MACE-MPA-0 (machine-learned potential) gives a (001) slab of Nb2Sn [#139] (4.5 Å film) a surface energy of 2.4 J/m2.